GaN (wurtzite), Ca content 25% and Ge content 25% of cation sites (fully relaxed, single Ga24Ca12Ge12N48 SQS) was studied in PBEsol (remark: not checked against measurements), where its open-circuit LA velocity along c, vL^D equals 6.85 km/s.
Within r²SCAN+rVV10, an isolated slab with 6 metal-atom layers built from bulk antipolar Pbca ZrO2 in the (100) orientation (each surface loses 2 O per 27 Å² cell and gains 2 F per O lost, hkl referred to a 10.1 × 5.3 × 5.1 Å cell) (remark: not checked against measurements; the k-mesh can miss a band edge) is found to have an ionisation energy I (mean of top and bottom faces) of 7.84 eV, an E_vac − E_CBM averaged over both faces of 3.66 eV and a computed band gap (counting any surface states) of 4.18 eV.
Within PBE0-D3(BJ)//ωB97X-D3(BJ), the gas-phase ion-pair formation e⁻ + NEtMe2 → NEtMe⁺ (rearranged) + CH3⁻ + e⁻ (parent molecule: ethyldimethylamine) (remark: not checked against measurements) is found to have a thermochemical threshold at 0 K of 8.46 eV.
Cu_Mo–V_Mo in molybdenum (ground-state configuration along the migration path) was studied in RPBE (remark: the same calculation in PBEsol missed its lab check), where its defect relaxation volume equals -8.3 Å^3.